Calculations on the gas-phase dissociation Co(MeCp)H → Co(MeCp) + H with B2GP-PLYP-D3(BJ)//ωB97X-D3(BJ) (remark: not checked against measurements) yield a dissociation energy at 0 K of 2.66 eV. Calculations on the gas-phase dissociation SiF(NH2) → Si(NH2) + F with PBE0-D3(BJ)//ωB97X-D3(BJ) (remark: not checked against measurements) yield a dissociation energy at 0 K of 6.11 eV. Calculations on the splitting of a free FeF2(CO)2 molecule into neutral FeF(CO)2 and F fragments with r2SCAN-D4//ωB97X-D3(BJ) (remark: not checked against measurements; a ground state's spin is unsure) yield a dissociation energy at 0 K of 4.19 eV. With CCSD(T)//ωB97X-D3(BJ), we obtain for the gas-phase dissociation SiH3(iPr) → SiH2(iPr) + H (remark: not checked against measurements) a dissociation energy at 0 K of 3.93 eV. With ωB97M-V//ωB97X-D3(BJ), we obtain for the gas-phase dissociation CrO2HEt → CrO2H + C2H5 (remark: not checked against measurements; unsure, as CCSD(T) disagrees; the double hybrid and the other functionals disagree) a dissociation energy at 0 K of 2.20 eV. Calculations on the gas-phase dissociation SnMeF3 → SnMeF2 + F with ωB97M-V//ωB97X-D3(BJ) (remark: not checked against measurements) yield a dissociation energy at 0 K of 4.86 eV. With PBE0-D3(BJ)//ωB97X-D3(BJ), we obtain for the splitting of a free TiCl2Br molecule into neutral TiClBr and Cl fragments (remark: not checked against measurements) a dissociation energy at 0 K of 4.44 eV. Calculations on the splitting of a free SiCl(SH) molecule into neutral Si(SH) and Cl fragments with PBE0-D3(BJ)//ωB97X-D3(BJ) (remark: not checked against measurements) yield a dissociation energy at 0 K of 4.29 eV. Calculations on the dissociation of gaseous SnCl2(AsH3) into SnCl2 and AsH3 with r2SCAN-D4//ωB97X-D3(BJ) (remark: not checked against measurements) yield a dissociation energy at 0 K of 0.35 eV. Calculations on the gas-phase dissociation SiH2(iBu) → SiH2 + iBu with B2GP-PLYP-D3(BJ)//ωB97X-D3(BJ) (remark: not checked against measurements) yield a dissociation energy at 0 K of 2.67 eV. With PBE0-D3(BJ)//ωB97X-D3(BJ), we obtain for the dissociation of gaseous SiF(OH)3 into SiF(OH)2 and OH (remark: not checked against measurements) a dissociation energy at 0 K of 5.64 eV. Calculations on the gas-phase dissociation Se(SMe)2 → Se(SMe) + SMe with CCSD(T)//ωB97X-D3(BJ) (remark: not checked against measurements) yield a dissociation energy at 0 K of 2.11 eV. Calculations on the gas-phase dissociation ZrEtCl2 → ZrCl2 + C2H5 with B2GP-PLYP-D3(BJ)//ωB97X-D3(BJ) (remark: not checked against measurements) yield a dissociation energy at 0 K of 2.98 eV. Calculations on the gas-phase dissociation AsCl2(OtBu) → AsCl(OtBu) + Cl with PBE0-D3(BJ)//ωB97X-D3(BJ) (remark: not checked against measurements) yield a dissociation energy at 0 K of 3.31 eV. Calculations on the splitting of a free AlCl2(OH2) molecule into neutral AlCl(OH2) and Cl fragments with B2GP-PLYP-D3(BJ)//ωB97X-D3(BJ) (remark: not checked against measurements) yield a dissociation energy at 0 K of 3.49 eV. Calculations on the splitting of a free MoH2Cl3 molecule into neutral MoHCl3 and H fragments with ωB97M-V//ωB97X-D3(BJ) (remark: not checked against measurements) yield a dissociation energy at 0 K of 1.87 eV. Calculations on the splitting of a free OCH3 molecule into neutral HCHO and H fragments (parent molecule: methoxy radical) with B2GP-PLYP-D3(BJ)//ωB97X-D3(BJ) (remark: not checked against measurements) yield a dissociation energy at 0 K of 0.85 eV. Calculations on the splitting of a free TaOF3 molecule into neutral TaOF2 and F fragments with CCSD(T)//ωB97X-D3(BJ) (remark: not checked against measurements) yield a dissociation energy at 0 K of 6.52 eV. Calculations on the gas-phase dissociation InH3(OMe2) → InH3 + Me2O with CCSD(T)//ωB97X-D3(BJ) (remark: not checked against measurements) yield a dissociation energy at 0 K of 0.62 eV. Calculations on the gas-phase dissociation In(O2CH)2 → In(O2CH) + O2CH with CCSD(T)//ωB97X-D3(BJ) (remark: not checked against measurements) yield a dissociation energy at 0 K of 2.28 eV. Calculations on the dissociation of gaseous GeH3(SiH3) into GeH3 and SiH3 with ωB97M-V//ωB97X-D3(BJ) (remark: not checked against measurements) yield a dissociation energy at 0 K of 3.11 eV. Calculations on the splitting of a free RuS3 molecule into neutral RuS2 and S fragments with r2SCAN-D4//ωB97X-D3(BJ) (remark: not checked against measurements; a ground state's spin is unsure) yield a dissociation energy at 0 K of 4.18 eV. Calculations on the gas-phase dissociation Rh(MeCp)(CO) → Rh(CO) + MeCp with r2SCAN-D4//ωB97X-D3(BJ) (remark: not checked against measurements; a ground state's spin is unsure) yield a dissociation energy at 0 K of 3.03 eV. With ωB97M-V//ωB97X-D3(BJ), we obtain for the gas-phase dissociation MgH(OiPr) → MgH + OiPr (remark: not checked against measurements) a dissociation energy at 0 K of 4.23 eV.